Computed values

r2SCAN+rVV10 gives the ligand transfer Cl* + H(Me2amd) → Me2amd* + HCl (Me2amd = N,N'-dimethylacetamidinate), which hands Me2amd to the added Co atom (originally bonded to 4 Cl) on CoCl2(10-14) with a single extra CoCl2 formula unit (1.49 nm² slab cell) a qTS(Co) of the reacting atom (Bader) of 1.19 e, a qTS(Cl) of the reacting atom (Bader) of -0.31 e and a qTS(H) of the reacting atom (Bader) of 0.33 e.